DFT results

PaHfSe4 (space group P2/m)
functional: r2SCAN
remark: the magnetic order is undecided
magnetic moment: 0.17 μB per atom